At the r2SCAN level, Al on Ga's site next to N on O's site in InGaZnO4 (P2/m) (with its cations ordered, in its lowest form at each charge) (remark: the pair may not be bound; not checked against measurements) shows a V_rel (q = 0) of -1.4 Å³.
According to r2SCAN, Bi-substituted InP (F-43m, 1.56% Bi occupancy on the P site, 3.1×10²⁰ cm⁻³) (periodic array of neutral dopants, at the undoped r2SCAN+rVV10 lattice, no spin-orbit coupling) (remark: not checked against measurements) has a M_rms·V_cell for dopant scattering of electrons (q = 0.93 Å⁻¹, states 0.88 eV from E_c) of 44 eV Å³.
At the transition-state theory on optB88-vdW//r2SCAN+rVV10 level, the reaction [C4H9O3P]H* + Ru(EtCp)2 → [C4H9O3P]Ru(EtCp)* + EtCpH (Ru(EtCp)2 = bis(ethylcyclopentadienyl)ruthenium) at a full inhibitor layer of butylphosphonic acid (bound by BuPO3H2 + H* → PC4H10O3* + H2; 5.1 per nm²), less one molecule per cell, on Si(100)-(2×1), with one H on each dimer atom (1.18 nm² cell, gas at 10 Pa) (remark: not checked against measurements; a higher saddle may lie on the way; with estimated vibrations) shows a log10 of the site-normalised net rate (s⁻¹) at 150 °C, parallel reactions not considered of -39.0, a log10 of the site-normalised net rate (s⁻¹) at 250 °C, parallel reactions not considered of -32.2 and a log10 of the site-normalised net rate (s⁻¹) at 350 °C, parallel reactions not considered of -27.6.
According to HSE06 on r2SCAN+rVV10 geometries, AlN in the flat-layer P6_3/mmc-type hexagonal structure (planarity imposed), 25% of cation sites occupied by Gd (stress-free, one quasi-random Al36Gd12N48 cell) (remark: not checked against measurements; 4f levels left out) has a ΔE_v relative to wurtzite (anion alignment) of 1.02 eV and a conduction band minimum relative to that of the wurtzite phase, anion-aligned of -0.47 eV.
According to RPBE//rev-vdW-DF2, an adlayer of atomic Ru on Ru(0001) (1.02 nm² cell) (remark: not checked against measurements) has an E_form per adsorbate (mean, 1.0 nm⁻², μ_Ru = bulk Ru) of 1.24 eV and an E_form per adsorbate (mean, 15.7 nm⁻², μ_Ru = bulk Ru) of 0.00 eV.
According to HSE06 on r2SCAN geometries, an O atom (bonded to 1 Ga and 2 Zn; 3.42 Å from the defect) at interstitial H (charge -1; as H on metal; nearest metals Zn at 1.6 Å, In at 2.2 Å, Ga at 2.2 Å, Ga at 3.3 Å and Zn at 3.6 Å) in amorphous InGaZnO_x (In/Ga/Zn molar ratio 1/2/1) (remark: such values missed their lab check; a learned potential made the glass; usually not the lowest form at this charge; includes a lasting rearrangement of the glass) has a ¹⁷O quadrupolar coupling constant C_Q of 5.00 MHz.
According to r2SCAN+rVV10, one HCl molecule in a-SiC:H with 42 at.% H (modeled as Si40C44H60) (at one cell's bottleneck, centred 1.48 Å from the nearest atom of the undisturbed glass, closest contact H to H 0.96 Å, at the transition state) (remark: the glass is a bond-switching model; for the intact gas, which may also react with the glass; the gas reacts beyond the saddle) has an atoms-in-molecules (AIM) net molecular charge of -0.26 e, a separation of the bonded atoms in the molecule of 1.466 Å, a largest single-atom displacement of the glass network of 1.16 Å and an E_strain (glass) of 1.63 eV.
At the r2SCAN+rVV10 level, a surface Si atom (bonded to 3 O, and to O of the adsorbate; 1.3 Å below the adsorbate-free surface's top heavy atom) beside reacted SiPh(OMe)3 (split into C8H11O2Si (on O) and CH3O (on Si)) on dried amorphous SiO2 substrate with exposed, strained silicon sites and 1.4 × 10¹⁴ free OH groups per cm² (coverage 0.69 per nm²) (remark: one small patch, and a learned potential made the glass; the surface is metastable, as it has a lower form; other products may be lower) shows a distance from Si to its nearest bonded O neighbour of 1.63 Å, a maximum Si–O bond length of 1.64 Å and a substrate–adsorbate bond distance d(Si–O) of 1.61 Å.
According to r2SCAN+rVV10, a free-standing (111) slab of polar orthorhombic (Pca21) Hf0.5Zr0.5O2 with 5 cation layers (polar axis c, Hf and Zr in alternate planes, with 1 NH3 taken up on each face per 45 Å² cell) (remark: not checked against measurements) has an avg. NH3–cation bond length (NH3 bound to 1 cation, negative polar face) of 2.33 Å, an average Bader charge of NH3 coordinated to 1 cation on the negatively polarized surface of 0.08 e, an average bond length of 2-fold coordinated O at the negative polar surface of 2.01 Å, an average Bader charge of 2-fold cation-coordinated oxygen at the negatively polarized surface of -1.28 e, an average bond length of 3-fold coordinated O at the negative polar surface of 2.14 Å and an average Bader charge of 3-fold cation-coordinated oxygen at the negatively polarized surface of -1.33 e.
At the r2SCAN level, a substitutional ruthenium impurity at the aluminum site in corundum (Al2O3) (net spin 1 μB at charge -4 and 0 μB at charge -5) (remark: one charge is never the lowest (negative U); an unsure charge correction; this method missed its lab check) shows a (-4/-5) CTL above the VBM of 6.77 eV and a (-4/-5) CTL below the CBM of 0.38 eV.
According to RPBE//rev-vdW-DF2, CH3NH2 adsorbed on Si-terminated ZrSi2(021) (axes c < a < b) (remark: the same calculation in rev-vdW-DF2 missed its lab check on binding energies) has a harmonic-oscillator adsorption free energy at 10 Pa, 200 °C of 0.82 eV, a harmonic-oscillator adsorption free energy at 10 Pa, 300 °C of 1.07 eV and a harmonic-oscillator adsorption free energy at 10 Pa, 400 °C of 1.31 eV.
According to RPBE-D3//r2SCAN+rVV10, GaMe3 adsorbed on bare β-Ga2O3(010) (coverage 0.73 per nm², reacted: split into GaC2H6 (on O) and CH3 (on Ga), 1 Ga-C bond opened) (remark: not checked against measurements; the surface is metastable, as it has a lower form; other products may be lower) has a reactive adsorption energy E_ads vs. gas-phase adsorbate (more negative = stronger binding) of -2.86 eV.
At the r2SCAN ΔSCF on r2SCAN+rVV10 geometries level, a Bi atom (bonded to 3 Cl) of gaseous bismuth trichloride (BiCl3) (isolated molecule) (remark: its lab check passed, but lacked some of these elements; its calibration, in a metal, may not carry over) shows a binding energy E_b of the bismuth 4f7/2 level with respect to the vacuum level on a scale anchored to one measured peak of 166.71 eV.
At the transition-state theory on rev-vdW-DF2//r2SCAN+rVV10 level, the reaction MoCl5 → MoCl4* + Cl* at a full inhibitor layer of butanethiol (bound by BuSH → C4H9S* + ½ H2; 5.9 per nm²) on bare molybdenum(110) (1.54 nm² cell, gas at 10 Pa) (remark: not checked against measurements; each molecule is taken to wait as the bound ion; from a constrained structure, not a true saddle; the adsorbed precursor is ionized, so this holds only at about one per cell; the inhibitors move aside, over an unknown barrier; the top may be a constrained point on the way into the layer; with estimated vibrations) shows an activation energy for reaction out of the adsorbed state from the Arrhenius equation at 400 °C of 2.13 eV, a log10 of the surface reaction rate constant relative to the adsorbed state, k in s⁻¹, T = 400 °C of -3.6 and a log10 of the forward turnover frequency in s⁻¹ at 400 °C, neglecting the reverse reaction of -7.5.
At the PBE0-D3(BJ)/SMD//B3LYP-D4 level, the aqueous cleavage of the Hf-O bond of Hf(OH)3-OHf(OH)3 (a cluster model of HfO2) by HF2⁻ (no further explicit waters, etchant at 1 mol/L, a path on which the metal first binds the new group) (remark: this method missed its lab check; includes the metal's uptake of water; the metal may hold too few waters; with so few waters the separated reactants lie too high, so the etchant seems too reactive; forms with a further bridge, which can be much lower, were left out) shows a G(product complex) − G(separated reactants) at 25 °C of -62.2 kJ/mol.
According to r2SCAN+rVV10//rev-vdW-DF2, cyclo[C(CH2CH3)CH2CH2CH2CH] adsorbed on Ir(111) (remark: the same calculation in rev-vdW-DF2 missed its lab check on binding energies) has a harmonic-oscillator adsorption free energy at 10 Pa, 200 °C of -0.45 eV, a harmonic-oscillator adsorption free energy at 10 Pa, 300 °C of -0.15 eV and a harmonic-oscillator adsorption free energy at 10 Pa, 400 °C of 0.15 eV.